Calculated properties

Calculations on the (0 0 1) surface of Mg(SCN)2 (space group C2/m) with r²SCAN yield a surface energy γ of 0.03 J/m^2.

With time-dependent r2SCAN, we obtain for CsAg6Cl12 (space group R-3) a main EELS peak energy (TDDFT) of 22.2 eV.

Calculations on Al4GeS7 (space group Pmn21) with r2SCANh yield a formation energy of -1.05 eV per atom.

With r²SCAN, we obtain for DyCo2Ge2 (space group I4/mmm) a modulus of rigidity of 74 GPa and a modulus of elasticity of 186 GPa.